{"compound": "AbbA-BccB-CaaC-BccB-stacked 4-layer GaSe", "system": "stacking listed bottom to top, anions in uppercase", "method": "HSE06 on r2SCAN+rVV10 geometries", "remark": "not checked against measurements", "share of the conduction band minimum on layer 1 from the bottom [%]": 20, "share of the conduction band minimum on layer 2 from the bottom [%]": 32, "share of the conduction band minimum on layer 3 from the bottom [%]": 30, "share of the conduction band minimum on layer 4 from the bottom [%]": 18}
{"compound": "4 layers of GaS stacked AbbA BccB CbbC BccB (anion sites in capitals)", "system": "stacking listed bottom to top, anions in uppercase", "method": "HSE06 on r2SCAN+rVV10 geometries", "remark": "not checked against measurements", "share of the conduction band minimum on layer 1 from the bottom [%]": 7, "share of the conduction band minimum on layer 2 from the bottom [%]": 35, "share of the conduction band minimum on layer 3 from the bottom [%]": 42, "share of the conduction band minimum on layer 4 from the bottom [%]": 15}